Computed values

Compound & Space group & System & Functional & Magnetization M [μ_B/atom] \\
\hline
Ag1 Au1 Cu3 Dy1 & R3m, no. 160 & - & HSE06 hybrid DFT & 0.9 \\
Ir$_{3}$Fe & Pm$\bar{3}$m & uniaxial strain ε = +1.6% along [001] & WC & 0.0 \\